DFT results

[DFT-HSE06] hexagonal Nb5N6 in P63/mcm, no. 193, at the r2SCAN equilibrium geometry: ballistic conductance per area (across the (0001) plane) = 0.459 ×10¹⁵ S/m², ballistic conductance per area (across the (10-10) plane) = 0.355 ×10¹⁵ S/m², ballistic conductance per area (across the (11-20) plane) = 0.355 ×10¹⁵ S/m², ballistic conductance per area (across the (10-11) plane) = 0.392 ×10¹⁵ S/m²
[rev-vdW-DF2] hydroxylated α-Al2O3(0001), with 15.3 bridging OH per nm², band of the bend of CH bonded to two C (mixed with the bend of CH bonded to two C and Hf; the 7th highest in wavenumber of 7 such; 2 modes per cell) at the reacting site after the step O-H* + Hf(MeCp)2Me(OMe) → O-Hf(MeCp)2(OMe)* + CH4, 1.4 nm² cell (remark: such values missed their lab check in r2SCAN+rVV10; the product may have lower forms): harmonic wavenumber (intensity-weighted mean) = 725 cm-1